Compound & Space group & Method & Remark & Enthalpy of mixing ΔH$_{mix}$ from the Pa$\bar{3}$ end members MgO$_2$ and MgSe$_2$ [meV per atom] \\
\hline
Mg4Se3O5 & R3 & PBEsol & doubtful: the cell and its end members may not have kept one structure & 87.03 \\